First-principles data

crystal	space group	case	theory	formation energy [eV/atom]	experiment
Be$_{3}$H$_{2}$F$_{4}$	C2	-	r2SCAN+rVV10	-2.35	-
Na$_{4}$RhH$_{4}$	I4/m	-	r2SCAN	-0.26	-
Zr$_{3}$Tl	Pm$\bar{3}$m	-	r2SCAN+rVV10	-0.18	-
PbHfO3	R-3	-	r2SCAN	-2.72	-
Ga$_{13}$O$_{2}$N$_{11}$	I$\bar{4}$m2	-	PBEsol	-0.63	-
KCuO$_{2}$	I4$_{1}$/amd	-	r2SCAN+U	-1.08	-
ordered In$_{0.25}$Ga$_{0.75}$Sb	I$\bar{4}$2m	-	r2SCAN	-0.23	-
Nb2WRe	Fm-3m	-	r2SCAN	-0.21	-
Mo$_{5}$Si$_{2}$As	Fmmm	-	r2SCAN	-0.28	-
NbO2	I4/mmm	-	r2SCAN+rVV10	-2.70	NbO2 (I41/a): formation enthalpy = -796.2 kJ/mol (298 K)
XeF$_{2}$	I4/mmm	no spin	HSE06+D3	-0.62	XeF2 (solid, I4/mmm): formation enthalpy = -162.8 kJ/mol, or -0.5624 eV/atom (298.15 K)
YAu2O4	I41/a	-	PBEsol	-1.37	-